We ran RPBE on a neutral sulfur-site vacancy (V_S) (next to 2 Hf and 1 Sn) in a sheet of Hf3SnSe2S6 (calculated in a cell of 36 atoms) (remark: doubtful) and found that its E_vac − E_VBM is 5.82 eV.

We ran PBEsol on the (110) face of aluminum antimonide (slab thickness = 13.1 Å) and found that its surface formation energy is 0.64 J m⁻².

When MgZnTe2 (space group P3m1, trigonal) is calculated with PBE, the unit cell dimension a is 4.473 angstrom, the c-axis lattice parameter is 7.385 angstrom, the crystallographic density Dx is 4.475 g/cm^3, the mean nearest-neighbour distance is 2.716 angstrom and the shortest interatomic distance is 2.683 angstrom.

When Li4H8O4Br3Cl (space group Pm, monoclinic) is calculated with PBEsol, the ε(0) is 8.8.